Calculated properties

the GeF4⁻/GeF4(thf) DEA channel (gas phase, intact THF as the neutral fragment) (thf: tetrahydrofuran) was studied in B2GP-PLYP-D3(BJ)//ωB97X-D3(BJ) (remark: not checked against measurements), where its thermochemical threshold energy at 0 K equals -0.75 eV.

Within ωB97M-V//ωB97X-D3(BJ), WF6 + HI → WF5I + HF (gas-phase protonolysis) (remark: this method missed its lab check on activation energies; part of the path wasn't followed, so the barrier may be higher) is found to have an activation enthalpy at 298 K (from separated reactants, singlet path) of 128.9 kJ/mol.